Compound  Space group  Case  Method  Remark  Result
GaInZnO4  R3m, No. 160  tin-on-indium substitution (SnIn), ordered model, q = +1, n_def = 1×10²⁰ cm⁻³, without phonon-carrier scattering  r2SCAN + T-matrix and Boltzmann transport  this method missed its lab check on dopants that give free carriers; the defect's scattering is probably a little low; the real, disordered material conducts heat much less well  avg. phonon-defect relaxation rate 1/τ_def (f = 1.5 THz) 0.18 ns⁻¹
non-crystalline In–Ga–Zn oxide with [In]:[Ga]:[Zn] = 4:1:1  -  O atom (bonded to 3 In and 1 Zn; 3.84 Å from the defect) at an O vacancy holding one H (charge +1; as H on metal; the missing O was bonded to 3 In; nearest metals In at 2.1 Å, In at 2.2 Å, In at 2.9 Å, In at 3.7 Å and In at 3.7 Å)  r²SCAN  such values missed their lab check; a learned potential made the glass  electric quadrupole coupling constant C_Q of the O-17 nucleus -1.33 MHz; η (EFG) 0.11
a free-standing (10-11) film of 6 cation layers cut from hexagonal (P-3m1) La2O3  -  indexed on a 3.9 × 3.9 × 6.1 Å cell, 2×1 cell, with 3 HF taken up on each face per 55 Å² cell  r2SCAN+rVV10  not checked against measurements  surface energy per unit area (mean of both faces, relative to the crystal and free HF at 0 K) -0.94 J m-2; energy referenced to the bulk hexagonal (P-3m1) phase and gaseous HF at 0 K -268.8 meV per cation; average adsorption energy E_ads per HF molecule, referenced to the clean slab (negative if favourable) -2.776 eV
OsSi  Pm-3m, No. 221  anti-site disordering, LRO parameter S = 0.75 (S = 1 ordered, S = 0 random), ferromagnetic starting moments, static lattice, direction-averaged  PBEsol + Kubo-Greenwood  not checked against measurements; the true value may be far higher, owing to localization; run without spin, though such a defect may be magnetic; spin-orbit coupling, which is left out, would probably raise it; the lattice partly rebuilt itself on relaxing; relaxed without spin  single-spin-channel residual resistivity ρ_0 (spin parallel to the initial magnetisation) 600 μΩ-cm; spin-resolved residual resistivity for spin opposite to the starting magnetization 600 μΩ-cm
hydrogen interstitial near the interface between monoclinic HfO2(001) and amorphous SiO2  -  0.2 Å into the amorphous SiO2 from interface 2, bonded to 1 O at charge +2, bonded to 1 Hf + 1 Si at charge -1, Fermi level at the VBM of monoclinic HfO2, against H2 molecules  HSE06  one site in one model; not checked against measurements  formation energy (q = +2) -2.62 eV; formation energy (q = +1) -2.96 eV; formation energy (q = -1) 5.42 eV
slab of Pca2_1 HfO2(001) in contact on both sides with the Si face of short-circuited MoSi2(001) electrodes  -  8 cation planes thick, tetragonal MoSi2 strained to fit the film, abrupt single-domain model, polarization counted from cubic fluorite, polarized from bottom to top, with one O moved from the film's outermost layer into the electrode at the bottom interface, one per 52 Å², neutral cell  RPBE on r2SCAN+rVV10 geometries  the same calculation in r2SCAN+rVV10 missed its lab check  film-to-electrode O transfer energy ΔE 3.63 eV
amorphous HfO2 surface with an F coverage of 6.7 nm⁻²  -  etch step *HfF5 + HF(g) → *HfF5-F + H (on 1 O) (HF splitting its H-F bond), at a site where one Hf atom starts bonded to F at 1.89, F at 2.06, F at 2.09, F at 2.15, F at 2.16, O at 1.96 Å, 1.19 nm² cell  r2SCAN+rVV10  not checked against measurements; one patch of a glass that a learned potential made; one site of one small amorphous model; the surface is metastable, as it has a lower form  activation barrier relative to the adsorbed state 0.23 eV; E_TS relative to the separated reactants -0.33 eV; E_b,rev 0.25 eV
IrO2/o-Hf0.5Zr0.5O2/IrO2 stack in short circuit ((001)-oriented Pca2_1 film, O-terminated (100) electrodes)  -  8 cation planes thick, ordered alloy, rutile IrO2 strained to fit the film, abrupt single-domain model, polarization counted from cubic fluorite, with 1/2 N added for each outermost cation at its top interface, polarized toward the top interface, planes counted from the interface that the polarization points away from  r2SCAN+rVV10  not checked against measurements  N(E_F) in cation plane 1 0.056 per eV per cation; N(E_F) in cation plane 2 0.0041 per eV per cation; N(E_F) in cation plane 3 0.00048 per eV per cation; N(E_F) in cation plane 4 3e-05 per eV per cation; N(E_F) in cation plane 5 2.2e-05 per eV per cation; N(E_F) in cation plane 6 0.00029 per eV per cation
gaseous Sn(NMe2)2  -  name: bis(dimethylamido)tin  G0W0@ωB97X-D3(BJ)//ωB97X-D3(BJ)  not checked against measurements  IE of occupied level 14, numbered from the top with degenerate levels merged 27.0 eV
amorphous In-Zn oxide (In:Zn = 5:1)  -  In atom (bonded to 6 O at 2.11 to 2.30 Å), defect-free, quenched sample 4  r2SCAN with semicore states  such values missed their lab check, which had only other elements; a learned potential made the glass  nuclear quadrupole interaction constant C_Q(¹¹⁵In) 216 MHz
CH3CH2OH on CH2CHCH2-precovered Mo(110) (2.7 CH2CHCH2/nm²)  -  supercell area of 1.12 nm²  r2SCAN+rVV10//rev-vdW-DF2  the same calculation in rev-vdW-DF2 missed its lab check on clean surfaces  adsorption energy ΔE_ads (exothermic negative) -0.79 eV; adsorption energy penalty vs. the clean surface (positive = weaker binding) 0.29 eV
NiSi  Pnma  Bi on Si's site, rich limits set by the pure elements or spontaneous vacancies, ignoring other compounds  RPBE on r2SCAN geometries  not checked against measurements  defect formation energy of dissolved Bi, Ni-rich chemical potentials, bulk Bi reference 1.84 eV; defect formation energy of dissolved Bi, Si-rich chemical potentials, bulk Bi reference 2.77 eV
Ga2O3 with an amorphous structure  -  O atom (bonded to 3 Ga; 3.37 Å from the defect) at an O vacancy with one H 2.1 Å away (charge -1; as H on metal; the missing O was bonded to 3 Ga; the metals nearest to the vacant site are Ga at 1.4 Å, Ga at 1.6 Å, Ga at 2.2 Å, Ga at 3.2 Å and Ga at 3.6 Å)  r²SCAN  not checked against measurements; a learned potential made the glass; metals trap two of the electrons; without the cell's charged background, about 0.2 eV higher per unit of positive charge; with the core hole its sign may differ  initial-state ΔBE(O 1s) vs. the O mean in the defect-free film -0.13 eV; ΔE_B(O 1s, initial state) with respect to the same site in the defect-free cell -0.04 eV
bare GaSb(110)  -  etch step (*F)2GaF2 → the surface without it + GaF3(g) (GaF3 leaving; once the site has reacted with 3 F2), 1.58 nm² cell  RPBE//r2SCAN+rVV10  not checked against measurements; other bonds change too; the products lie above the transition state; the saddle covers only part of the step  barrier height 0.54 eV; highest overall barrier between any state and a later state, with the desorption step counted 0.92 eV
NiSi2  Fm-3m  Sc on Ni's site, rich limits set by the pure elements or spontaneous vacancies, ignoring other compounds  r²SCAN  not checked against measurements  defect formation energy of dissolved Sc, Ni-rich chemical potentials, bulk Sc reference 2.65 eV; defect formation energy of dissolved Sc, Si-rich chemical potentials, bulk Sc reference 2.32 eV
formation of neutral [Sc(C2O4)(OH)(H2O)4] and H⁺ from the [Sc(C2O4)(H2O)5]⁺ cation in water  -  ligand, in any protonation state: oxalate  LC-ωPBE-D3(BJ)/SMD//B3LYP-D4 with no outer waters and a literature proton hydration energy  the same calculation in ωB97M-V/SMD missed its lab check; the method's mean absolute error on like measurements is 4.1 log units  pK_a at 25 °C 5.3